At the r2SCAN meta-GGA level, platinum zinc germanide (PtZnGe₂) [P3̄m1] (lattice parameters set to PtZnSn₂ values) shows a near-Fermi-level density of states (DOS, window half-width ≈ 0.2 eV) of 0.412 states/eV per atom and an average Fermi velocity of 7.227 10⁵ m/s.
At the PBE+SOC level, titanium molybdenum nitride (TiMoN₂) [P3̄m1] (remark: doubtful) shows a near-Fermi-level density of states (DOS, window half-width ≈ 0.2 eV) of 0.268 states/eV per atom and an average Fermi velocity of 3.400 10⁵ m/s.
According to DFT (PBEsol), the Co-Pd-Pt-Ni compound CoPdPt₂Ni₄ [Pmmm] has a near-Fermi-level density of states (DOS, window half-width ≈ 0.2 eV) of 1.345 states/eV per atom, a near-E_F spin polarization of -55.02 % and a maximum spin magnetic moment on a single atom of 1.838 Bohr magnetons.
At the DFT (PBE) level, TeP₂ [P6₃/mmc] (lattice parameters set to WP₂ values) shows a near-Fermi-level density of states (DOS, window half-width ≈ 0.2 eV) of 0.463 states/eV per atom.
According to rev-vdW-DF2, SnGeBi₂S₅ [R3m] has a near-Fermi-level density of states (DOS, window half-width ≈ 0.2 eV) of 0.136 states/eV per atom.
According to DFT (PBE), SiAl [Cmmm] (lattice parameters set to GeAl values) has a near-Fermi-level density of states (DOS, window half-width ≈ 0.2 eV) of 0.468 states/eV per atom and an average Fermi velocity of 13.43 10⁵ m/s.
At the DFT (PBE) level, HfTi2N3 [P-3m1] shows a near-Fermi-level density of states (DOS, window half-width ≈ 0.2 eV) of 0.366 states/eV per atom, a Drude plasma energy ħω_p averaged over directions of 6.482 eV, a basal-plane Drude plasma energy ħω_p of 6.524 eV, a free-carrier plasma energy in the c direction of 6.397 eV, an orientationally averaged ρλ figure of merit of 8.110 10⁻¹⁶ Ω m² and a ρ_0λ within the basal plane of 7.694 10⁻¹⁶ Ω m².
At the r2SCAN meta-GGA level, rock-salt VC [Fm3̄m] ((001) biaxial strain, ε = -1%) shows a near-Fermi-level density of states (DOS, window half-width ≈ 0.2 eV) of 0.530 states/eV per atom, an average Fermi velocity of 4.958 10⁵ m/s, a ΔE vs. the undeformed cell of 4.373 meV/atom and a mean biaxial stress (tension positive) of -7.957 GPa.
At the revPBE level, CsCl-type AuCd shows a near-Fermi-level density of states (DOS, window half-width ≈ 0.2 eV) of 0.246 states/eV per atom and an average Fermi velocity of 15.16 10⁵ m/s.
At the DFT (PBE) level, SrFeNC₂ [P4/mmm] (lattice parameters set to SrFeNO₂ values) shows a near-Fermi-level density of states (DOS, window half-width ≈ 0.2 eV) of 0.901 states/eV per atom and a maximum spin magnetic moment on a single atom of 1.291 Bohr magnetons.
At the rev-vdW-DF2 level, zirconium sulfide (ZrS) [P4/nmm] ((001) biaxial strain, ε = -2.25%) shows a near-Fermi-level density of states (DOS, window half-width ≈ 0.2 eV) of 0.647 states/eV per atom and a mean biaxial stress (tension positive) of -4.296 GPa.
According to TPSS, the Ba-La-Zr compound BaLa₂Zr [P6̄m2] has a near-Fermi-level density of states (DOS, window half-width ≈ 0.2 eV) of 1.446 states/eV per atom.
At the PBE+D3(BJ) level, NbWSe4 [P-6m2] (-3.6% biaxial strain in the (0001) plane) shows a near-Fermi-level density of states (DOS, window half-width ≈ 0.2 eV) of 0.531 states/eV per atom, a ΔE vs. the undeformed cell of 37.78 meV/atom and a mean biaxial stress (tension positive) of -8.621 GPa.
At the DFT (PBE) level, the Fe-Ni compound Fe₂Ni [P3̄m1] ((0001) biaxial strain, ε = -2%) (remark: doubtful: the average over energy may be far from the value at the Fermi level itself, and can even change the other way) shows a near-Fermi-level density of states (DOS, window half-width ≈ 0.2 eV) of 0.966 states/eV per atom and a near-E_F spin polarization of -39.06 %.
According to DFT (PBEsol), titanium niobium tantalum carbide (Ti₂NbTa₂C₅) [R3m] has a near-Fermi-level density of states (DOS, window half-width ≈ 0.2 eV) of 0.318 states/eV per atom.
According to DFT (PBE), AgSi2 [I4/mcm] has a near-Fermi-level density of states (DOS, window half-width ≈ 0.2 eV) of 0.415 states/eV per atom.